Simulation summary

We ran HSE06 hybrid DFT on Be on Al's site in YAl3N4 (space group Cm) (an ordered alloy, on the 2a site with 4 N neighbours at a mean 1.92 Å) (remark: this charge state isn't settled) and found that its distance from the Be atom to its nearest neighbour, N (charge -1) is 1.65 Å and its displacement of the Be atom from the lattice site (charge -1) is 1.09 Å.